First-principles data

We ran PET-MAD-S 1.6 (machine-learned potential) on the (100) surface of Hf4PtCd (C2/m) (17.3 Å film) and found that its surface energy is 2.6 J/m^2.

When ordered Ge₀.₅Si₀.₅O₂ (Cmmm) is calculated with r2SCAN meta-GGA, the computed bandgap is 4.0 eV.